DFT results

| formula | symmetry | system | theory | result | observed |
|---|---|---|---|---|---|
| FeCoAl4 | #123 | - | r2SCAN | average volume per atom 15.5 Å³ per atom | - |
| ScHf2Ni9 (0001) surface | #166 | non-spin-polarized | PBEsol | surface energy per unit area 2.31 J/m2 | - |
| YPtAs | #194 | - | r2SCAN | average volume per atom 20.3 Å³ per atom | - |
| ordered Cd0.2Zn0.8Te | #4 | - | r2SCAN | rigidity modulus 22 GPa; E 57 GPa | - |
| calcium carbonate | #19 | - | an optimally tuned hybrid | computed band gap Eg 9.37 eV | - |
| Sr2InAlO5 | #46 | - | PET-MAD, harmonic, on a structure that the potential relaxed and DFT didn't | frequency of the softest zone-centre optic mode with a machine-learning interatomic potential (negative when imaginary) -47 cm^-1; highest zone-centre mode wavenumber from an ML force field neglecting LO/TO splitting 782 cm^-1; lowest phonon frequency at cell-doubling wavevectors from a machine-learning potential (negative if imaginary) -46 cm^-1; imaginary soft-mode frequency from an ML potential (most negative value, 0 if none) -47 cm^-1; maximum phonon frequency (machine-learning potential) 849 cm^-1 | - |
| BaB5O7N | #4 | - | diffusion Monte Carlo on cohesion (with LDA's fixed nodes, against r²SCAN) | diffusion Monte Carlo correction to the cohesive energy 0.02 eV atom⁻¹ | - |
| Zn2Ga3Ge5 | #13 | - | r2SCAN | enthalpy of formation 0.05 eV atom⁻¹ | - |
| LuMgTiH7 | #20 | - | r²SCAN+rVV10 | average volume per atom 8.1 Å³ per atom | - |
| Lu2BeO4 | #139 | - | r2SCAN | mass per unit volume 9.17 g/cc; decomposition energy (negative if stable) 380 meV atom⁻¹; cohesion energy 6.63 eV atom⁻¹ | - |
| LaFe4Al8 | P1 | (1-11) surface | r2SCAN | surface energy per unit area 1.40 J/m2 | - |
| MnTe | F-43m | - | r²SCAN+rVV10 | largest atomic magnetic moment 4.34 Bohr magnetons; saturation magnetic polarisation Js 0.00 T; energy by which FM order is favored over the best competing order -110 meV per magnetic atom | MnTe (NiAs type, P63/mmc): ordered moment 5 μB (for Mn) |
| SrLaCuN2 | #63 | - | r2SCAN | magnetic moment per atom 0.00 μB per atom | - |
| Mg2PtAu | Fm-3m | - | the RPA on formation and cohesion (on r²SCAN's orbitals) | RPA formation energy -0.69 eV atom⁻¹; atomisation energy per atom within the random phase approximation (RPA) 3.59 eV atom⁻¹ | - |
| CuHgO2 | #14 | - | r²SCAN+rVV10 | largest atomic magnetic moment 0.60 Bohr magnetons; saturation magnetic polarisation Js 0.00 T; energy by which FM order is favored over the best competing order -23.4 meV per magnetic atom | - |
| GeIr2O5 | #9 | - | r2SCAN | average volume per atom 10.5 Å³ per atom | - |
| CoNiGaAs | #31 | non-spin-polarized | r2SCAN | computed band gap Eg 0.00 eV | - |
| K4BN2Cl | #65 | non-spin-polarized | r2SCAN | computed band gap Eg 0.92 eV | - |
| Fe6In7GaO21 | P63/m | - | LDA+U | spin-spiral wave vector magnitude q from the generalized Bloch theorem 272 ° per nm | - |
| Co2(CN2)N | P-4m2 | - | r2SCAN | largest atomic magnetic moment 1.97 Bohr magnetons; saturation magnetic polarisation Js 0.00 T; abs((N_↑ − N_↓)/(N_↑ + N_↓)) at EF 0.00 %; energy by which FM order is favored over the best competing order -196 meV per magnetic atom | - |
| Fe4CoSiB2 | #140 | - | r2SCAN | average volume per atom 9.7 Å³ per atom | - |
| Cu3MgGe4O12 | #51 | - | r²SCAN+U | mass per unit volume 4.86 g/cc; decomposition energy (negative if stable) 37 meV atom⁻¹ | - |
| BaHfAl | Cmcm | - | r2SCAN | largest atomic magnetic moment 0.10 Bohr magnetons; saturation magnetic polarisation Js 0.00 T; abs((N_↑ − N_↓)/(N_↑ + N_↓)) at EF 16 %; energy by which FM order is favored over the best competing order 92 meV per magnetic atom | - |
| TaMo4C | P4/mmm | - | r2SCAN | mass per unit volume 11.03 g/cc; decomposition energy (negative if stable) 104 meV atom⁻¹; cohesion energy 6.48 eV atom⁻¹; total density of states (TDOS) at EF 0.73 per eV per atom | - |